Computed values

r2SCAN run on SnNaTe2 [I4/mcm, #140] finished: crystal density = 5.163 g/cm^3, average nearest-neighbor distance ⟨dNN⟩ = 3.084 angstrom, lattice parameter a = 8.291 angstrom, c-axis lattice parameter = 7.428 angstrom, ⟨d⟩ from the Na site to its 10 NNs = 3.569 angstrom
PET-MAD-S 1.6+D3(BJ) (machine-learned potential) run on Al3Ga3In2As8 [P3m1, #156], P3m1 order with 20% unlike pairs finished: volume per atom = 23.9 Å³ per atom